Computed values

When the (0001) face of PbCs$_{2}$B$_{6}$O$_{12}$ (space group P$\bar{3}$, #147) is calculated with r²SCAN+rVV10, the surface energy σ is 0.1 J/m^2. When GaCa$_{2}$ON (space group P4/nmm, #129) is calculated with r2SCAN, the formation energy per atom is -1.8 eV per atom. We ran the study of a defect (r²SCAN, against HSE06's band edges) on the hydrogen interstitial (H$_\text{i}$) in Cu$_{2}$BaS$_{2}$ (space group C2/m, #12) and found that its defect formation energy E$_{f}$ (E$_{F}$ at midgap, most favorable chemical potentials) is 1.35 eV. When B2 PdZr is calculated with r²SCAN+rVV10, the magnetic moment per atom is 0.0 Bohr magnetons per atom.